First-principles data

- EuCdSTe in No. 160: DFT (PBE) mass density 6.304 g/cm3, mean NN distance 2.912 Å, unit-cell parameter a 4.355 Å, c-axis length 20.40 Å, average nearest-neighbor distance at the 6-coordinate Eu site 3.103 Å
- Pb2ZrSnO6 in No. 107: DFT (PBEsol) mass density 8.512 g/cm3, mean NN distance 2.140 Å, unit-cell parameter a 5.818 Å, c-axis length 8.303 Å, average nearest-neighbor distance at the 6-coordinate Sn site 2.061 Å
- NiSnN2 in P3m1: DFT (PBE) mass density 6.521 g/cm3, mean NN distance 2.015 Å, unit-cell parameter a 3.255 Å, c-axis length 5.699 Å, average nearest-neighbor distance at the 4-coordinate Ni site 1.976 Å
- ScB3N4 in No. 12: r2SCAN+D3(BJ) mass density 2.777 g/cm3, mean NN distance 1.539 Å, unit-cell parameter a 28.61 Å, unit-cell parameter b 2.595 Å, c-axis length 4.298 Å, β angle of the conventional unit cell 90.41 deg
- In3NPAs in No. 156: DFT (PBE) mass density 5.404 g/cm3, mean NN distance 2.400 Å, unit-cell parameter a 4.046 Å, c-axis length 10.06 Å, average In-site bond length (first coordination sphere) 2.466 Å
- RuCo2Ag in No. 156: DFT (PBE) mass density 10.10 g/cm3, mean NN distance 2.513 Å, unit-cell parameter a 2.671 Å, c-axis length 8.693 Å, average nearest-neighbor distance at the 12-coordinate Ru site 2.699 Å
- AlCN2 in No. 194: DFT (PBEsol) mass density 3.125 g/cm3, mean NN distance 1.467 Å, unit-cell parameter a 2.943 Å, c-axis length 9.491 Å, average nearest-neighbor distance at the 6-coordinate Al site 2.018 Å
- Ta2NbMoP4 in No. 6: DFT (PBE) mass density 8.817 g/cm3, mean NN distance 2.481 Å, unit-cell parameter a 5.947 Å, unit-cell parameter b 3.346 Å, c-axis length 6.385 Å, β angle of the conventional unit cell 90.16 deg
- zincblende BSb: DFT (PBEsol) mass density 6.143 g/cm3, mean NN distance 2.266 Å, unit-cell parameter a 5.234 Å, average nearest-neighbor distance at the 4-coordinate Sb site 2.266 Å
- Y2ScBN4 in No. 8: DFT (PBEsol) mass density 3.891 g/cm3, mean NN distance 1.794 Å, unit-cell parameter a 11.32 Å, unit-cell parameter b 3.822 Å, c-axis length 6.721 Å, β angle of the conventional unit cell 121.8 deg
- GaInAsBi in R3m: DFT (PBE) mass density 6.175 g/cm3, mean NN distance 2.617 Å, unit-cell parameter a 4.469 Å, c-axis length 21.85 Å, average nearest-neighbor distance at the 4-coordinate Bi site 2.808 Å
- AgAuSc2O4 in P-6m2: DFT (PBEsol) mass density 7.037 g/cm3, mean NN distance 2.056 Å, unit-cell parameter a 3.203 Å, c-axis length 12.18 Å, average nearest-neighbor distance at the 6-coordinate Sc site 2.105 Å
- MoRuN2 in P-3m1: DFT (PBE) (remark: doubtful: the cells may differ in a second way, such as a distortion that only some of them made, so their differences needn't come from the stated change) mass density 9.378 g/cm3, mean NN distance 2.163 Å, unit-cell parameter a 5.735 Å, c-axis length 5.596 Å
- MgPbO2 in P4mm: rev-vdW-DF2 mass density 6.191 g/cm3, mean NN distance 2.144 Å, unit-cell parameter a 3.985 Å, c-axis length 13.35 Å, average nearest-neighbor distance at the 4-coordinate Pb site 2.330 Å
- LaInGa2S6 in No. 123: DFT (PBEsol) mass density 4.575 g/cm3, mean NN distance 2.557 Å, unit-cell parameter a 4.611 Å, c-axis length 9.993 Å, average nearest-neighbor distance at the 12-coordinate In site 3.609 Å
- Pt3P2Se2 in No. 199: DFT (PBE) mass density 8.119 g/cm3, mean NN distance 2.291 Å, unit-cell parameter a 8.701 Å, average nearest-neighbor distance at the 6-coordinate P site 2.558 Å